First-principles data

When a Fe_Co center in Co₂HfSi₂ (I4/mmm) (x_Fe = 25%) is calculated with SCAN, the N(E) within ~0.4 eV of EF is 0.450 states/eV per atom.
When Cu3Au-type PtNi₃ is calculated with DFT (PBE), the N(E) within ~0.4 eV of EF is 1.533 states/eV per atom, the spin polarization around the Fermi energy is -53.79 % and the largest atomic spin magnetic moment is 0.688 μB.
We ran RPBE+D3 on Al substituting for Hg (site 2 of 2) in Li3Mg3Hg2 (P-6m2) (1 in 6) (remark: doubtful) and found that its N(E) within ~0.4 eV of EF is 0.335 states/eV per atom.
When AlBP₂ (C2/m) is calculated with DFT (PBEsol), the N(E) within ~0.4 eV of EF is 0.096 states/eV per atom.
When Ag₅Pb₂O₆ (P3̄1m) is calculated with DFT-LDA, the N(E) within ~0.4 eV of EF is 0.113 states/eV per atom.
We ran DFT (PBEsol) on a W_Mo center in C15 ZrMo₂ (substitution level 1/16) and found that its N(E) within ~0.4 eV of EF is 0.613 states/eV per atom.
We ran PBE+D3(BJ) on NbMo₃Te₈ (Pm) and found that its N(E) within ~0.4 eV of EF is 0.348 states/eV per atom.
When Cl substituting for Se in Hf2SeTe3 (P3m1) (1 in 4) is calculated with DFT-LDA, the N(E) within ~0.4 eV of EF is 0.481 states/eV per atom.